a Si dangling bond (backed by three Si) near the interface of HfO2/SiO2 on Si(001), 0.6 Å into the Si from interface 4, the lower (001) face of Si against SiO2, total charge 0, reaction: Si-H + H2O → Si-OH + H2
functional: DFT (r2SCAN)
remark: one path at one site in one model; an end point may not be fully relaxed; the products have a lower arrangement; not checked against measurements
reverse reaction barrier: 1.71 eV

hydroxylated (101) face of α-cristobalite (SiO2) bearing 4.9 Q³ silanols per nm², etch step (*O)HfF3 + HF(g) + H2O(g) → *OH + HfF4(g) + H2O(g) (HF breaking the last Hf-O back bond, with H2O as the proton's relay; once the site has reacted with 2 HF; Hf in place of the reacting Si atom; the site also has a dative bond to *OH), in-plane cell area of 1.63 nm²
functional: rev-vdW-DF2//r²SCAN+rVV10
remark: r2SCAN+rVV10 missed its lab check on barriers; a barrierless path may exist; a higher saddle may lie on the way; the reference surface relaxed to a lower form; the saddle covers only a later part of the step; the saddle covers only part of the step
reverse barrier from an intermediate: 0.43 eV

otherwise hydrogen-terminated Ge(001) 2x1 surface, reaction BH3(g) → BH2* + H* (dissociative adsorption) at the two atoms of one dimer (bare Ge and bare Ge), surface supercell of 2.56 nm²
functional: rev-vdW-DF2//r²SCAN+rVV10
remark: r2SCAN+rVV10 missed its lab check on barriers; other bonds change too
activation energy of the reverse reaction: 0.32 eV

adsorbate-free Si(001)-2×1 with SB steps in the rebonded configuration, reaction H2O(g) → OH* + H* (dissociative adsorption) at two neighbouring rebonded atoms at a step's foot (bare Si and bare Si), surface supercell of 4.73 nm²
functional: rev-vdW-DF2//r²SCAN+rVV10
remark: r2SCAN+rVV10 missed its lab check on barriers; a structure isn't fully relaxed; its electronic state is in doubt; the steps were kept buckled, though a level form with spins is lower in some methods
activation energy of the reverse reaction: 1.86 eV

near-interface regular oxygen atom, a-Al2O3 on a-InGa3Zn2O8, 1.2 Å into the amorphous Al2O3 from interface 2, total charge +1, reaction: O-H → H on another O, sought towards the channel's middle
functional: DFT (r2SCAN)
remark: one path at one site in one model; the products have a lower arrangement; not checked against measurements
reverse reaction barrier: 1.23 eV
reaction energy ΔEr (EFS − EIS): -0.35 eV

an O vacancy near the interface of amorphous Al2O3 on bixbyite In2O3(001), 5.2 Å into the amorphous Al2O3 from interface 1, total charge +1, reaction: H in the O vacancy → the vacancy + H on a nearby anion
functional: hybrid DFT (HSE06)
remark: one path at one site in one model; may include a change elsewhere in the stack; the products have a lower arrangement; not checked against measurements
reverse reaction barrier: 0.23 eV
reaction energy ΔEr (EFS − EIS): 2.20 eV

pristine Cu2O(111) surface, ligand transfer O* + SOCl2 → O-SOCl* + Cl*, which hands Cl to a top Cu atom (originally bonded to 1 O), cell area 1.24 nm²
functional: rev-vdW-DF2//r²SCAN+rVV10
remark: not checked against measurements; a higher saddle may lie on the way; a lower path may exist; the path was followed in a higher electronic state; the saddle covers only a later part of the step; the saddle covers only part of the step; the saddle may be that of another motion
activation energy of the reverse reaction: 0.85 eV

ordinary near-interfacial Si–Si bond in a SiO2-on-Si0.75Ge0.25(001) stack (Si0.75Ge0.25 strained to a∥ = a_Si), 1.6 Å into the Si0.75Ge0.25 from interface 1, total charge 0, reaction: Si-Si + H2 → Si-H + H-Si
functional: HISS
remark: one path at one site in one model; not checked against measurements
reverse reaction barrier: 1.92 eV

As_2O≡Ga• centre near the interface of Al2O3 on cation-terminated In0.5Ga0.5As(001), 0.5 Å into the In0.5Ga0.5As from interface 2, the lower cation-terminated (001) face of In0.5Ga0.5As against Al2O3, total charge 0, reaction: Ga-H + H′2 → Ga-H′ + HH′
functional: r²SCAN+rVV10
remark: one path at one site in one model; not checked against measurements
reverse reaction barrier: 0.71 eV

a Ge dangling bond (backed by three Ge) near the interface of Al2O3 on Ge(001), 0.7 Å into the Ge from interface 1, the upper (001) face of Ge against Al2O3, total charge 0, reaction: among the atoms of Ge• + HF, a step that breaks Ge-Ge and O-H and forms Ge-H and Ge-O
functional: r²SCAN+rVV10
remark: one path at one site in one model; a more direct path may be much lower; the end is hardly a minimum; not checked against measurements
reverse reaction barrier: 0.03 eV

4H-SiC(000-1) with bilayer-height steps and H termination away from the reaction site, reaction Si2H6(g) → SiH3* + SiH3* (dissociative adsorption; SiH3 goes to the C atom and SiH3 to the Si atom) at an atom of a step's edge and a top atom bonded to it (bare Si and bare C), surface supercell of 2.62 nm²
functional: ωB97M-V//r²SCAN+rVV10
remark: r2SCAN+rVV10 missed its lab check on barriers; other bonds change too; the product isn't quite the equation's
activation energy of the reverse reaction: 1.18 eV

O vacancy near the amorphous Al2O3/amorphous In3GaZn2O8 interface, 6.7 Å into the amorphous In3GaZn2O8 from interface 2, total charge +2, reaction: H in the O vacancy + H on a nearby anion → the vacancy + H2
functional: DFT (r2SCAN)
remark: one path at one site in one model; the end differs between HSE06 and r2SCAN; not checked against measurements
reverse reaction barrier: 0.68 eV
reaction energy ΔEr (EFS − EIS): 0.20 eV

O vacancy near the amorphous HfO2/amorphous InGaZnO4 interface, 2.0 Å into the amorphous InGaZnO4 from interface 2, total charge +1, reaction: H in the O vacancy → the vacancy + H on a nearby anion
functional: DFT (r2SCAN)
remark: one path at one site in one model; not checked against measurements
reverse reaction barrier: 1.57 eV

SiO2 layer on Si0.5Ge0.5(001) strained to match silicon in-plane, Si dangling bond (backed by two Si and one Ge, a model of the Pb1 centre) near the interface, 1.0 Å into the Si0.5Ge0.5 from interface 1, total charge +1, reaction: Si-H + H on an anion → bare Si + H2
functional: HISS
remark: one path at one site in one model; the products have a lower arrangement; the same calculation in HSE06 missed its lab check
reverse reaction barrier: 0.22 eV

near-interface regular oxygen atom, a-Al2O3 on a-InGaZnO4, 1.2 Å into the amorphous Al2O3 from interface 1, total charge +1, reaction: O-H → H on another O, sought towards the channel's middle
functional: DFT (r2SCAN)
remark: one path at one site in one model; the products have a lower arrangement; not checked against measurements
reverse reaction barrier: 1.00 eV
reaction energy ΔEr (EFS − EIS): -0.73 eV

an O vacancy near the interface of amorphous ZrO2 on amorphous SiO2, 0.3 Å into the amorphous ZrO2 from interface 1, total charge +2, reaction: H in the O vacancy + H on a nearby anion → the vacancy + H2
functional: DFT (r2SCAN)
remark: one path at one site in one model; not checked against measurements
reverse reaction barrier: 1.63 eV

Ge dangling bond back-bonded to three Ge atoms near the GeO2/Ge(001) interface, 0.9 Å into the Ge from interface 1, total charge 0, reaction: Ge-H + H2O → Ge-OH + H2
functional: r²SCAN+rVV10
remark: one path at one site in one model; the products have a lower arrangement; not checked against measurements
reverse reaction barrier: 0.72 eV
reaction energy ΔEr (EFS − EIS): 1.03 eV

Si dangling bond back-bonded to three Si atoms near the Al2O3/Si(001) interface, 0.9 Å into the Si from interface 1, the upper (001) face of Si against Al2O3, total charge 0, reaction: Si• + HF → Si-F + H
functional: LC-ωPBE
remark: one path at one site in one model; the released atom ends up bonded, not free; more than one step, with one saddle converged; not checked against measurements
reverse reaction barrier: 0.63 eV

Ir(111) with a terrace F coverage of 3.9 nm⁻², etch step *IrF + *F → IrF2(g) (the Ir is an adatom, and takes F from the terrace), cell area 1.02 nm²
functional: r²SCAN+rVV10
remark: not checked against measurements; a higher saddle may lie on the way; a structure isn't fully relaxed; the product is barely a minimum
activation energy of the reverse reaction, measured from the adsorbed products: 0.02 eV

clean (111) surface of bixbyite In2O3, ligand transfer O* + BBr3 → O-BBr2* + Br*, which hands Br to a top In atom (originally bonded to 5 O), cell area 1.78 nm²
functional: RPBE//r²SCAN+rVV10
remark: not checked against measurements; a higher saddle may lie on the way; the barrier may be largely the molecule's release from another site; the ligand ends on another atom; the saddle covers only a later part of the step; the saddle covers only part of the step
activation energy of the reverse reaction: 0.09 eV

clean Ge(001)-(2×1) apart from the reaction site, reaction SiH2* → SiH* + H* (decomposition of an adsorbed fragment; the group's H moves to a surface Ge atom that is bonded to its site) bridging neighbouring atoms of two dimers in one row (Ge and Sn), surface supercell of 2.56 nm²
functional: rev-vdW-DF2//r²SCAN+rVV10
remark: r2SCAN+rVV10 missed its lab check on barriers; other bonds change too; the surface rearranged as it relaxed
activation energy of the reverse reaction: 0.21 eV

near-interface Si dangling bond with two C and one N back-bonds at nitrided SiO2 on 4H-SiC(11-20), 0.6 Å into the 4H-SiC from interface 2, total charge 0, reaction: Si• + H2O → Si-OH + H
functional: DFT (r2SCAN)
remark: one path at one site in one model; the bonds that change differ from those named; an end point may not be fully relaxed; not checked against measurements
reverse reaction barrier: 0.79 eV

an O vacancy near the interface of SiO2 on relaxed Si0.25Ge0.75(001), 0.1 Å into the Si0.25Ge0.75 from interface 1, total charge 0, reaction: Si-Si + H2 → Si-H + H-Si
functional: DFT (r2SCAN)
remark: one path at one site in one model; not checked against measurements
reverse reaction barrier: 1.68 eV

unmodified (001) face of monoclinic-phase HfO2, etch step Br2(g) → Br (on 1 Hf and 1 O) + Br (on 2 Hf) (Br2 breaking its Br-Br bond), cell area 1.06 nm²
functional: r²SCAN+rVV10
remark: not checked against measurements; a higher saddle may lie on the way; the saddle covers only a later part of the step; the saddle covers only part of the step; the surface is metastable, as it has a lower form
activation energy of the reverse reaction: 0.49 eV

Si0.5Ge0.5(100)-(2×1) with its dimer atoms each bearing one H, etch step (*Ge)2(*GeH)SiF + HF(g) + H2O(g) → (*Ge)2SiF2 + *GeH2 + H2O(g) (HF breaking the Si-Ge dimer bond, with H2O as the proton's relay), 1.22 nm² cell, Si site starting with one 1.61 Å bond to F and 2.38, 2.39 and 2.45 Å bonds to Ge
functional: RPBE//r²SCAN+rVV10
remark: r2SCAN+rVV10 missed its lab check on barriers; a higher saddle may lie on the way; a lower path may exist; one random arrangement of the alloy; the saddle covers only a later part of the step; the saddle covers only part of the step
activation energy of the reverse reaction, measured from the adsorbed products: 1.73 eV

missing nitrogen atom near the interface of Al0.25Ga0.75N coherently grown on GaN(0001), 1.0 Å into the Al0.25Ga0.75N from interface 1, the Ga face, (0001), of GaN against Al0.25Ga0.75N, total charge +2, reaction: H in the N vacancy → the vacancy + H on a nearby anion
functional: hybrid DFT (HSE06)
remark: one path at one site in one model; the products have a lower arrangement; not checked against measurements
reverse reaction barrier: 0.89 eV
reaction energy ΔEr (EFS − EIS): 1.49 eV

fluorinated rutile GeO2(110), with 5.6 terminal F and 5.6 bridging F per nm², etch step *GeF2 + HF(g) → *GeF2-F + H (on 1 O) (HF splitting its H-F bond), at a site with one Ge that starts bonded to O at 1.84, O at 1.84, O at 1.86, O at 1.86, F at 1.92 and F at 1.92 Å, 1.07 nm² cell
functional: HSE06-D3(BJ)//r²SCAN+rVV10
remark: not checked against measurements; other bonds change too; sensitive to the slab's thickness; the product isn't quite the equation's
reverse barrier height: 0.47 eV

dangling bond of C3≡Si• type near the Al2O3/4H-SiC(0001) interface, 0.9 Å into the 4H-SiC from interface 1, the Si face, (0001), of 4H-SiC against Al2O3, total charge +1, reaction: Si-H + H on an anion → bare Si + H2
functional: DFT (r2SCAN)
remark: one path at one site in one model; the end was held apart, and is no minimum; the H2 is bound to the site; a doubtful saddle; no saddle lies above both ends; the same calculation in HSE06 missed its lab check
reverse reaction barrier: 0.00 eV

oxygen vacancy near the Al2O3/GaN(0001) interface, 2.7 Å into the amorphous Al2O3 from interface 1, the Ga face, (0001), of GaN against Al2O3, total charge 0, reaction: the O vacancy + H2 → 2 H on its cations
functional: DFT (r2SCAN)
remark: one path at one site in one model; not checked against measurements
reverse reaction barrier: 1.76 eV

(2×1)-O/Mo(110) with 1/2 ML of O at 3-fold sites, reaction WF6 → WF5* + F* (dissociative adsorption), surface supercell of 1.12 nm²
functional: rev-vdW-DF2//r²SCAN+rVV10
remark: r2SCAN+rVV10 missed its lab check on barriers; a structure isn't fully relaxed; other bonds change too
activation energy of the reverse reaction: 0.88 eV

Ru(0001) with a terrace Cl coverage of 6.0 nm⁻², etch step *RuO3 + *Cl → RuO3Cl(g) (the Ru is an adatom, and takes Cl from the terrace), cell area 1.01 nm²
functional: RPBE//r²SCAN+rVV10
remark: not checked against measurements; a higher saddle may lie on the way; the product is barely a minimum; the saddle may be that of another motion
activation energy of the reverse reaction, measured from the adsorbed products: 0.00 eV

clean MgO(100), etch step *OH + *OH → *O + H2O(g) (H2O forming from OH and a neighbouring OH; once the site has reacted with 2 HF), in-plane cell area of 1.41 nm²
functional: r²SCAN+rVV10
remark: not checked against measurements; a higher saddle may lie on the way; the initial surface may have a lower form; the saddle covers only a later part of the step; the saddle covers only part of the step
activation energy of the reverse reaction starting from the adsorbed products: 0.61 eV